First-principles data

- amorphous In-Ga-O with In:Ga = 1:2, O atom (bonded to 1 In and 2 Ga; 3.81 Å from the defect) at an O vacancy (charge +2; the missing O was bonded to 1 In and 2 Ga; nearest metals Ga at 2.0 Å, Ga at 2.1 Å, In at 2.2 Å, Ga at 3.3 Å and Ga at 3.5 Å): DFT-r2SCAN (remark: not checked against measurements; a learned potential made the glass; without the cell's charged background, about 0.2 eV higher per unit of positive charge; with the core hole its sign may differ) initial-state O 1s binding-energy shift (relative to its element's mean in the defect-free film) 0.25 eV, initial-state O 1s binding-energy shift (relative to the same atom without the defect) 0.46 eV
- amorphous In-Ga-O with In:Ga = 3:1, O atom (bonded to 3 In and 1 Ga; to 2 In and 1 Ga without the defect; 3.79 Å from the defect) at an O vacancy holding one H (charge +1; as H on metal; the missing O was bonded to 3 In and 1 Ga; nearest metals In at 2.1 Å, Ga at 2.2 Å, In at 2.2 Å, In at 2.5 Å and In at 3.4 Å): DFT-r2SCAN (remark: not checked against measurements; a learned potential made the glass; without the cell's charged background, about 0.2 eV higher per unit of positive charge; with the core hole its sign may differ) initial-state O 1s binding-energy shift (relative to its element's mean in the defect-free film) 0.18 eV, initial-state O 1s binding-energy shift (relative to the same atom without the defect) 0.09 eV
- amorphous In-Zn-O with In:Zn = 1:3, O atom (bonded to 2 In and 2 Zn; to 1 In and 3 Zn without the defect; 2.84 Å from the defect) at interstitial H (charge -1; as a hydroxyl; nearest metals Zn at 2.5 Å, Zn at 2.6 Å, Zn at 2.7 Å, Zn at 2.7 Å and Zn at 2.8 Å): DFT-r2SCAN (remark: not checked against measurements; a learned potential made the glass; it may ionize in a larger cell; metals trap two of the electrons, and in HSE06 such forms are almost never as stable as charge +1; includes a lasting rearrangement of the glass; without the cell's charged background, about 0.2 eV higher per unit of positive charge; with the core hole its sign may differ) initial-state O 1s binding-energy shift (relative to its element's mean in the defect-free film) -0.36 eV, initial-state O 1s binding-energy shift (relative to the same atom without the defect) -0.31 eV
- amorphous Ga-Zn-O with Ga:Zn = 5:1, O atom (bonded to 3 Ga; 3.30 Å from the defect) at interstitial H (charge +1; as a hydroxyl; nearest metals Ga at 2.5 Å, Ga at 2.6 Å, Ga at 3.1 Å, Ga at 3.4 Å and Ga at 3.5 Å): DFT-r2SCAN (remark: not checked against measurements; a learned potential made the glass; without the cell's charged background, about 0.2 eV higher per unit of positive charge; with the core hole its sign may differ) initial-state O 1s binding-energy shift (relative to its element's mean in the defect-free film) 0.49 eV, initial-state O 1s binding-energy shift (relative to the same atom without the defect) 0.16 eV